At the rev-vdW-DF2//r²SCAN+rVV10 level, the reaction SnCl4 → SnCl3* + Cl* on Si(100) (2×1) reconstructed surface with every dimer atom capped by one H (1.18 nm² cell) (remark: r2SCAN+rVV10 missed its lab check on barriers; an approximate top, which may be no true saddle) shows a reaction barrier from the adsorbed state of 1.13 eV and a transition-state energy referenced to the reactants at infinite separation of 0.77 eV.
At the rev-vdW-DF2//r²SCAN+rVV10 level, RuO4 adsorbed on a full inhibitor layer of butyltrihydroxysilane (bound by Si(nBu)(OH)3 → SiC4H11O3* + ½ H2; 5.1 per nm²) on bare Ru(0001) (1.57 nm² cell) (remark: not checked against measurements; the adsorbed precursor is ionized, so this holds only at about one per cell) shows a ΔE<sub>ads</sub> for the molecularly adsorbed state (negative = stable) of -0.75 eV.
At the ωB97M-V//r²SCAN+rVV10 level, RuO4 adsorbed on α-cristobalite SiO<sub>2</sub>(101) slab terminated with OCH<sub>3</sub> at 4.9 groups/nm² (1.63 nm² cell) (remark: not checked against measurements) shows a ΔE<sub>ads</sub> for the molecularly adsorbed state (negative = stable) of -0.48 eV.
According to transition-state theory on optB88-vdW//r²SCAN+rVV10, tricarbonyl(1,3-cyclohexadiene)ruthenium adsorbed on a full inhibitor layer of 3-hexyne (bound by hexyne → C6H9* + ½ H2; 2.7 per nm²), less one molecule per cell, on bare Cu(111) (1.48 nm² cell) (remark: not checked against measurements; the inhibitors move aside, over an unknown barrier; with estimated vibrations) has an Arrhenius activation energy for molecular desorption (250 °C) of 0.88 eV, a log10[k<sub>des</sub>,mol (s⁻¹)] at 150 °C of 7.5, a log10[k<sub>des</sub>,mol (s⁻¹)] at 250 °C of 9.6 and a log10[k<sub>des</sub>,mol (s⁻¹)] at 350 °C of 10.9.
At the transition-state theory on optB88-vdW//r²SCAN+rVV10 level, the reaction [C4H9S]* + Mo(NMe2)4 → NMe2* + [C4H9S]Mo(NMe2)3 (Mo(NMe2)4 = tetrakis(dimethylamido)molybdenum) at a full inhibitor layer of butanethiol (bound by BuSH → C4H9S* + ½ H2; 6.1 per nm²), less one molecule per cell, on clean W(110) surface (1.48 nm² cell, gas at 10 Pa) (remark: not checked against measurements; from a constrained structure, not a true saddle; the final products' energy is unknown; the reference layer relaxed to a lower form; with estimated vibrations) shows a log10 of the site-normalized net reaction rate in s⁻¹ at 150 °C, with competing channels neglected of -66.2, a log10 of the site-normalized net reaction rate in s⁻¹ at 250 °C, with competing channels neglected of -54.7 and a log10 of the site-normalized net reaction rate in s⁻¹ at 350 °C, with competing channels neglected of -46.9.
According to transition-state theory on ωB97M-V//r²SCAN+rVV10, the reaction Hf(NEtMe)4 → HfC12H32N4(H)* (in which the surface's O-H bond parts, with what it took from the surface in brackets; Hf(NEtMe)4 = tetrakis(ethylmethylamido)hafnium) at a full inhibitor layer of ethanol (bound by EtOH + OH* → C2H5O* + H2O; 5.9 per nm²), less one molecule per cell, on amorphous HfO<sub>2</sub> with 6.7×10¹⁴ OH/cm² (1.19 nm² cell, gas at 10 Pa) (remark: not checked against measurements; a product has no bond to the surface, and might desorb; an unconfirmed saddle; crowded by its periodic images; one patch of a glass that a learned potential made; the product can fall back, so it assumes a further step that takes 1 s; with estimated vibrations) has a log10 of the site-normalized net reaction rate in s⁻¹ at 150 °C, with competing channels neglected of -13.6, a log10 of the site-normalized net reaction rate in s⁻¹ at 250 °C, with competing channels neglected of -14.5 and a log10 of the site-normalized net reaction rate in s⁻¹ at 350 °C, with competing channels neglected of -15.2.
At the optB88-vdW//r²SCAN+rVV10 level, tricarbonyl(trimethylenemethane)ruthenium adsorbed on a full inhibitor layer of iodoethane (bound by EtI → C2H5* + I*; 1.7 per nm²) on bare TiN(100) (1.78 nm² cell) (remark: not checked against measurements; its electronic state is in doubt) shows a ΔE<sub>ads</sub> for the molecularly adsorbed state (negative = stable) of -1.35 eV.
According to transition-state theory on ωB97M-V//r²SCAN+rVV10, the reaction Ru(C5H5)(CO)2* + H2 → RuH(CO)2* + CpH on β-Si3N4(0001) with 6.0 OH and 6.0 NH per nm², carrying the product of O-H* + RuCpEt(CO)2 → O-Ru(C5H5)(CO)2* + C2H6 (1.50 nm² cell, gas at 10 Pa) (remark: not checked against measurements; a lower path may exist; the slab has a lower form; with estimated vibrations) has a log10 of the surface reaction rate constant relative to the adsorbed state, k in s⁻¹, T = 250 °C of -9.6.
At the rev-vdW-DF2//r²SCAN+rVV10 level, the reaction Ru(chd)(CO)2* + H2 → Ru(chd)(CO)(H2)* + CO on amorphous MoO3 with 4.1 OH per nm² (a model of molybdenum's native oxide), carrying the product of Ru(chd)(CO)3 → Ru(chd)(CO)2* + CO (1.46 nm² cell) (remark: not checked against measurements; an approximate top, which may be no true saddle; one patch of a glass that a learned potential made; the precursor's own reaction is doubtful) shows a reaction barrier from the adsorbed state of 1.47 eV and a transition-state energy referenced to the reactants at infinite separation of 1.42 eV.
According to r²SCAN+rVV10, the reaction O-H* + RuCp2 → O-Ru(C5H5)* + CpH (RuCp2 = bis(cyclopentadienyl)ruthenium) on 4H-SiC(0001) surface with one OH group bonded to each topmost Si (0.98 nm² cell) (remark: not checked against measurements; on the hexagonally stacked one of this polytype's two terraces) has an E(adsorbed products) − E(separated reactants) of 1.19 eV, a net reaction energy with reactants and products at infinite separation of 1.58 eV and a desorption energy E<sub>des</sub> of the gas-phase product of 0.39 eV.
At the r²SCAN+rVV10 level, the reaction [C4H9O3P]H* + MoO2Cl2 → [C4H9O3P]MoO2Cl* + HCl at a full inhibitor layer of butylphosphonic acid (bound by BuPO3H2 + OH* → PC4H10O3* + H2O; 1.4 per nm²) on amorphous WO<sub>3</sub> with an OH density of 4.1 nm⁻², as a model of native W oxide (1.46 nm² cell) (remark: not checked against measurements; one patch of a glass that a learned potential made) shows a transition-state energy referenced to the reactants at infinite separation of -0.22 eV, a reaction barrier from the adsorbed state of 0.61 eV, an E(adsorbed products) − E(separated reactants) of -0.52 eV and a net reaction energy with reactants and products at infinite separation of -0.12 eV.
At the transition-state theory on r²SCAN+rVV10 level, the reaction O-[C3H9Si]* + InCp → O-In* + [C3H9Si]C5H5 (InCp = (cyclopentadienyl)indium) at a full inhibitor layer of (dimethylamino)trimethylsilane (bound by SiMe3(NMe2) + H* → SiC3H9* + C2H7N; 2.7 per nm²) on amorphous Al2O3 with 7.2 OH per nm² (1.11 nm² cell, gas at 10 Pa) (remark: not checked against measurements; an unconfirmed saddle; one patch of a glass that a learned potential made; the slab has a lower form; with estimated vibrations) shows a log10 of the site-normalized net reaction rate in s⁻¹ at 150 °C, with competing channels neglected of -22.0, a log10 of the site-normalized net reaction rate in s⁻¹ at 250 °C, with competing channels neglected of -17.7 and a log10 of the site-normalized net reaction rate in s⁻¹ at 350 °C, with competing channels neglected of -14.8.
At the rev-vdW-DF2//r²SCAN+rVV10 level, (cyclopentadienyl)trimethoxohafnium adsorbed on disordered RuO2 layer on Ru(0001), with 3.8 OH per nm² (a model of ruthenium's native oxide) (1.57 nm² cell) (remark: not checked against measurements; includes a change of the surface's moments; includes a rearrangement of the surface; its electronic state is in doubt; one patch of a glass that a learned potential made) shows a ΔE<sub>ads</sub> for the molecularly adsorbed state (negative = stable) of -1.98 eV.
According to transition-state theory on rev-vdW-DF2//r²SCAN+rVV10, the reaction MoO2Cl2 → MoOCl2* + O* on Mo(110), with half a layer of O in threefold hollows (2×1) (1.12 nm² cell, gas at 10 Pa) (remark: this method missed its lab check on sticking probabilities; a bond of the adsorbed molecule is much longer than in the gas; a higher saddle may lie on the way; the product can fall back, so it assumes a further step that takes 1 s; with estimated vibrations) has a log10 of the site-normalized net reaction rate in s⁻¹ at 150 °C, with competing channels neglected of 1.6, a log10 of the site-normalized net reaction rate in s⁻¹ at 250 °C, with competing channels neglected of 1.4, a log10 of the site-normalized net reaction rate in s⁻¹ at 350 °C, with competing channels neglected of 1.2 and a log10 of the site-normalized net reaction rate in s⁻¹ at 450 °C, with competing channels neglected of 0.8.
At the rev-vdW-DF2//r²SCAN+rVV10 level, H2 adsorbed on copper native-oxide model Cu<sub>2</sub>O(100) (5.6 bridging OH nm⁻²) with the O-WCl<sub>4</sub>* formed by O-H* + WCl<sub>5</sub> → O-WCl<sub>4</sub>* + HCl (1.43 nm² cell) (remark: not checked against measurements) shows a ΔE<sub>ads</sub> for the molecularly adsorbed state (negative = stable) of 0.09 eV.
At the r²SCAN+rVV10 level, RuO4 adsorbed on uncovered WC(0001) terminated by W (0.88 nm² cell) (remark: a bond of the adsorbed molecule is much longer than in the gas; a lower, reacted state exists) shows a shift in the slab cell's dipole moment caused by adsorption (positive end towards vacuum counted as positive) of 0.03 e Å, a work function change ΔΦ on adsorption of -0.08 eV and a zero-point energy correction to the adsorption energy of -0.01 eV.